{"compound": "Cu4Cd2Sn2Te7S", "space_group": "Cm", "method": "GGA-PBEsol", "crystallographic density Dx [g cm⁻³]": 6.024, "⟨dNN⟩ [Å]": 2.527, "lattice parameter along the a axis [Å]": 12.07, "unit-cell parameter b [Å]": 8.652, "c lattice constant [Å]": 8.665, "∠(a, c) of the conventional cell [deg]": 90.33}